crystal	space group	system	theory	remark	substitution energy E_sub [eV]
hexagonal WAl5	P6_322	substitutional Hf on the W site, sublattice concentration 1/6	MS0	doubtful: it includes the strain energy of another functional's geometry	-0.04